DFT results

tetragonal In₄GaP₅ in I4̄, tetragonal
functional: r2SCAN+D3(BJ)-ATM
cell volume per atom: 24.3 Å³ per atom

trigonal Nb₂Ru in P3̄m1, trigonal
functional: PET-OMAD-S (machine-learned potential)
elastic constant C44: 87.15 GPa
isotropic Poisson ratio (VRH): 0.339
longitudinal wave velocity of the polycrystalline aggregate: 5.621 km/s
transverse acoustic velocity vT in polycrystalline form: 2.772 km/s
elastic-constant Debye temperature TD: 367.6 K

tetragonal YZrAs in I4/mmm, tetragonal
functional: DFT-PBEsol
calculated bandgap energy: 0.00 eV

orthorhombic Sc₄As₃S in Cmmm, orthorhombic, under biaxial strain of +2% in the (001) plane
functional: DFT (r2SCAN)
min. optical phonon freq. at Γ (imag. as negative): 113.4 cm⁻¹

Zn3CdO8 in R-3
functional: WC
remark: doubtful: it includes the strain energy of another functional's geometry
enthalpy of mixing ΔH_mix from the Pa3̄ end members ZnO₂ and CdO₂: 20.13 meV atom⁻¹

Al4P3Sb in Pmm2
functional: GFN1-xTB (tight binding)
cell volume per atom: 22.1 Å³ per atom

YPd2Sn in Fm-3m
functional: DFT (LDA)
electronic density of states near the Fermi level (within about 0.2 eV): 0.509 states/eV per atom
Fermi velocity averaged over the Fermi surface: 5.033 10⁵ m/s

hexagonal Ba₂Zn₂SiAl in P6̄m2, hexagonal
functional: DFT (r2SCAN)
cell volume per atom: 28.4 Å³ per atom

monoclinic MgV₂O₆ in C2/m, monoclinic, under biaxial strain of -0.8% in the (001) plane
functional: DD-r2SCANH
remark: doubtful: this method may have relaxed the cell to another structure than the given one
calculated bandgap energy: 5.28 eV

rhombohedral Sb₂S₂Te in R3̄m, rhombohedral
functional: rev-vdW-DF2
calculated bandgap energy: 0.69 eV

trigonal ScAgS₂ in P3m1, trigonal
functional: HISS+SOC
calculated bandgap energy: 3.11 eV

cubic Co₄HfV₃ in Im3̄m, cubic
functional: PET-OMat-S (machine-learned potential)
cell volume per atom: 13.1 Å³ per atom

HfZr4 in Immm, -1% biaxial strain in the (010) plane
functional: PET-MAD-S 1.6 (machine-learned potential)
min. optical phonon freq. at Γ (imag. as negative): 70.15 cm⁻¹

triclinic BeAg₂SnTe₃Se in P1, triclinic
functional: DFT-PBEsol
remark: doubtful: the gap is so narrow that the bands may be inverted
directional harmonic mean hole mass ⟨1/mh*⟩⁻¹: 0.166 m_0

orthorhombic SrYCuSe₃ in Cmcm, orthorhombic
functional: optPBE-vdW
directional harmonic mean hole mass ⟨1/mh*⟩⁻¹: 0.468 m_0

cubic NbTa₂ in Fd3̄m, cubic
functional: DFT-PBEsol
K0: 196 GPa